Calculated properties

CaGa2P2 (P63/mmc) by HSE -> enthalpy of formation -0.8 eV atom⁻¹
TiP-type ZrAs (P63/mmc), (10-12) surface by r²SCAN -> electron work function 3.3 eV